Calculated properties

IrPtSi₂ (space group Pmc2₁), (010) slab, 6.0 Å slab by DFT (LDA) -> density of states within about 0.2 eV of the Fermi level 0.427 states/eV per atom
RhO2 (space group P42/mnm) by DFT-r2SCAN -> density of states within about 0.2 eV of the Fermi level 0.613 states/eV per atom
NiSnAs2 (space group R3m), (11-20) surface, 8.0 Å film by DFT (LDA) -> density of states within about 0.2 eV of the Fermi level 0.552 states/eV per atom
BaPb₃ (space group R3̄m), (0001) slab, 14.3 Å slab by DFT-PBEsol -> density of states within about 0.2 eV of the Fermi level 0.457 states/eV per atom
PtCu₂ (space group P2₁/m) by DFT-r2SCAN -> density of states within about 0.2 eV of the Fermi level 0.404 states/eV per atom
cobalt metal (Co), thin (0001)-oriented layer, ≈14-Å-thick layer by revPBE -> density of states within about 0.2 eV of the Fermi level 0.876 states/eV per atom, spin polarisation near the Fermi level -64.78 %, largest spin moment on one atom 1.785 μB
rock-salt HfC (space group Fm-3m), (001) surface, 13.8 Å film by DFT-PBEsol -> density of states within about 0.2 eV of the Fermi level 0.148 states/eV per atom
diiron trioxide (Fe₂O₃) (space group R3̄c), (0001) slab, 8.9 Å slab by DFT-PBE (remark: doubtful) -> density of states within about 0.2 eV of the Fermi level 0.888 states/eV per atom, spin polarisation near the Fermi level -70.37 %
PdNiAg₂ (space group Pmmm), (110) slab, 4.6 Å slab by DFT-PBE -> density of states within about 0.2 eV of the Fermi level 1.017 states/eV per atom, spin polarisation near the Fermi level -58.84 %, largest spin moment on one atom 0.663 μB
WMoSi4, (100) film, about 8 Å thick ({001} on the underlying tetragonal axes), with As for the outermost Si by DFT-PBE -> density of states within about 0.2 eV of the Fermi level 0.740 states/eV per atom
iron diantimonide (FeSb₂) (space group Pnnm), (001) slab, 8.3 Å slab by DFT-PBEsol -> density of states within about 0.2 eV of the Fermi level 0.991 states/eV per atom, spin polarisation near the Fermi level -38.48 %, largest spin moment on one atom 2.302 μB
AgCu (space group P3m1), (112̄0) slab, 6.9 Å slab by DFT (LDA) -> density of states within about 0.2 eV of the Fermi level 0.289 states/eV per atom